the reaction IrCl(CO)3* → Ir(CO)3* + Cl* on Al/Ir-terminated IrAl(110) precovered with 3.9 C2H5 per nm², 1.02 nm² cell
functional: harmonic transition-state theory on optB88-vdW//rev-vdW-DF2
remark: the same calculation in rev-vdW-DF2 missed its lab check on clean surfaces' barriers; the saddle has no imaginary mode on a rigid slab; any barrier to entering the layer is left out; may be too fast, as any rise to the separated fragments isn't counted
log10 of the reactive sticking coefficient at 300 °C, neglecting site blocking by the layer: 0.0

cubic BN, Cr_{B} center, defect charge 0, electron spin 3/2, point symmetry close to C_2v
functional: hybrid DFT (HSE06)
net unpaired spin on all boron atoms combined: 0.18 electrons
net unpaired spin on all chromium atoms combined: 2.65 electrons
net unpaired spin on all nitrogen atoms combined: 0.16 electrons

reaction of MoO(CH3O)2Cl2 with CH3OH to form MoO(CH3O)3Cl and HCl in the gas phase
functional: PBE0-D3(BJ)//ωB97X-D3(BJ)
remark: the same calculation in ωB97M-V missed its lab check on activation energies; the saddle lies below the separated products
ΔH‡(298 K) relative to separated reactants on the singlet surface: -5.3 kJ mol⁻¹

α-Al2O3 (R-3c, rhombohedral), Hf_{Al}–V_{Al}, charge +2, spin 2, about C1 symmetry, nucleus: O with 3 Al at 1.89 to 1.96 Å, 3.22 Å from the atom with the most spin
functional: hybrid DFT (HSE06)
remark: the ground state is unsure
p-projected spin magnetization within the atom's PAW sphere: 0.657 electrons

HfSiO4 (I4_1/amd, tetragonal), F_{O}–P_{Si}, charge +1, spin 1/2, about Cs symmetry, nucleus: P with 3 O at 1.54 Å, part of the defect and with the most spin
functional: r²SCAN on HSE06 geometries
remark: this charge is never the stable one; the isotropic part lacks core polarization
³¹P Fermi contact hyperfine constant: 2475 MHz
axial hyperfine parameter b of phosphorus-31 (with A∥ = a + 2b): 170 MHz

breaking of the Si-O bond in Si(C(CH3)3)(OH)2-OSiH3 by H3PO4 in water (a low-k film or silane monolayer modelled as a cluster), plus 3 explicit H2O, etchant conc. 1 M, proceeding associatively on a path other than the lowest found
functional: LC-ωPBE-D3(BJ)/SMD//B3LYP-D4
remark: this method missed its lab check
Δ‡G at 25 °C (greatest increase from the reactants or any preceding local minimum): 98.6 kJ mol⁻¹

monolayer HfSe2 on a polar monolayer of α-In2Se3-type In2Te3, 2×2 on √3×√3 cells, rotated by 30°, the polar layer strained to fit, the polar layer's dipole towards HfSe2, which lies on its fourfold side
functional: HSE06 on r²SCAN+rVV10 geometries
remark: not checked against measurements
valence band offset (HfSe2 VBM minus polar-layer VBM): -1.101 eV
HfSe2 VBM vs. vacuum below the polar layer: -7.077 eV
conduction band offset ΔE_c (HfSe2 minus polar layer): -1.107 eV
conduction band minimum of HfSe2 relative to the vacuum level below the polar layer: -5.801 eV

reaction Ir(C2H4)2(Cp)* → Ir(C2H4)2* + (Cp)* on Ir(211) precovered with 1.6 (Cp) per nm², slab cell with a surface area of 1.82 nm²
functional: optB88-vdW//rev-vdW-DF2
remark: the same calculation in rev-vdW-DF2 missed its lab check on clean surfaces' barriers; the barrier may be too high, as the path starts above the reactants' lowest state; the saddle has no imaginary mode on a rigid slab
saddle-point energy with respect to the gaseous reactant: -2.46 eV
ΔE_a,app (covered − clean), with gas-phase reference states: 2.24 eV

amorphous Ga-Zn oxide (Ga:Zn = 1:1), O atom (bonded to 1 Ga and 3 Zn; 2.77 Å from the defect) at interstitial H (charge -1; as H on metal; nearest metals Zn at 1.7 Å, Zn at 1.8 Å, Zn at 2.3 Å, Zn at 2.4 Å and Zn at 2.7 Å)
functional: DFT (r2SCAN)
remark: not checked against measurements; a learned potential made the glass; usually not the lowest form at this charge; includes a lasting rearrangement of the glass; without the cell's charged background, about 0.2 eV higher per unit of positive charge; with the core hole its sign may differ
O 1s binding energy shift in the initial-state approximation, relative to the O mean in the pristine film: 0.49 eV
defect-induced initial-state shift in the O 1s binding energy of the same atom: -0.43 eV

CdSe (P6_3mc, hexagonal), B4 structure, fully relaxed (pure) shear in the (0001)[1-100] system
functional: RPBE
true shear stress τ at γ = 21%: 2.23 GPa
true shear stress τ at γ = 24.5%: 2.43 GPa
true shear stress τ at γ = 28%: 2.57 GPa
true shear stress τ at γ = 31.5%: 2.62 GPa
true shear stress τ at γ = 33.2%: 2.59 GPa
true shear stress τ at γ = 35%: 2.48 GPa

NbN (P-6m2), Ta migration by the vacancy mechanism, on Nb's site, paired with a vacancy of Nb
functional: optB86b-vdW on r²SCAN geometries
remark: the same calculation in r2SCAN missed its lab check
activation energy for diffusion with a frozen-in vacancy concentration: 3.13 eV

pristine (10-10) facet of hexagonal wurtzite ZnO, etch step (*F)(*O)3ZnF → the surface without it + ZnF2(g) (ZnF2 leaving; once the site has reacted with 2 HF), A_cell = 1.34 nm²
functional: r²SCAN+rVV10
remark: not checked against measurements; a higher saddle may lie on the way; it's only for a move to another site; the saddle may be that of another motion
activation barrier: 2.39 eV
transition-state energy relative to the adsorbed products: 0.64 eV
overall energy barrier (largest increase from any state to a subsequent one, including desorption): 3.68 eV